First-principles data

Compound & Space group & Case & Theory & Remark & ΔP$_{min}$, lowest principal value of the transition-state elastic dipole tensor less the orientational average of the ground-state one (P > 0 for expansion) [eV] & Middle eigenvalue of ΔP = P$_{saddle}$ − ⟨P$_{ground}$ state⟩, with ⟨ ⟩ the average over orientations (positive for lattice expansion) [eV] & Largest principal value of the saddle-point elastic dipole tensor relative to the orientationally averaged ground-state dipole tensor (positive for lattice expansion) [eV] \\
\hline
rhombohedral LaAlO3 & R-3c & F migration by the interstitial mechanism, path: the lowest for long-range travel, charge -1 & DFT-HSE06 & rough, as the host's stress is far from linear; a rival form or path lies close; depends on the cell's size; not checked against measurements & -17.4 & 8.2 & 29.2 \\
ferroelectric orthorhombic HfO$_{2}$ & - & migration of the titanium interstitial, path: the lowest for long-range travel along one line, charge +4 & DFT-r2SCAN & not checked against measurements & -17.6 & -8.8 & 11.6 \\
hexagonal La$_{2}$O$_{3}$ & - & migration of the carbon interstitial, path: the lowest for long-range travel within one plane, charge -2 & DFT-HSE06 & a rival form or path lies close; not checked against measurements & -6.1 & -1.2 & 10.4 \\
Cu & - & copper-vacancy-assisted migration of copper-site vanadium, path: the lowest for long-range travel & RPBE & the same calculation in PBEsol missed its lab check & -1.0 & 0.1 & 5.2 \\
quartz (SiO$_{2}$) & P3$_{2}$21 & migration of the iron interstitial, path: the lowest for long-range travel along one line, charge +1 & DFT-r2SCAN & the supercell may bias an open shell's anisotropy; not checked against measurements & -3.2 & -1.1 & 1.7 \\
zinc-blende InP & F-43m & B migration by the vacancy mechanism, path: the lowest for long-range travel, on In's site, paired with a vacancy of In, charge -3 & DFT-HSE06 & the same calculation in r2SCAN missed its lab check & 2.9 & 6.4 & 14.3 \\
monoclinic Ga$_{2}$O$_{3}$ & - & migration of the lithium interstitial, path: the lowest for long-range travel along one line, charge +1 & DFT-PBEsol & not checked against measurements & -1.4 & -0.5 & 3.9 \\
β-Si$_{3}$N$_{4}$ & P6$_{3}$/m & migration of the oxygen interstitial, path: the lowest for long-range travel along one line, charge -2 & DFT-HSE06 & a rival form or path lies close; not checked against measurements & -8.2 & -3.1 & 1.5 \\